HfO2(-111) (monoclinic, hydroxylated, 2.3 terminal OH nm⁻² + 2.3 bridging OH nm⁻²), surface Hf atom (bonded to 7 O; 1.5 Å below the adsorbate-free surface's top heavy atom) beside intact adsorbed Ti(OMe)4, areal coverage of 0.76 per square nanometer; HSE06 ΔSCF on r2SCAN+rVV10 geometries (remark: its lab check passed, but had no case like this; a bond of the surface opens; less sure for a transition metal in a compound); hafnium 4f7/2 core-electron binding energy shift (ΔCEBE) from the same level in the substrate: -0.14 eV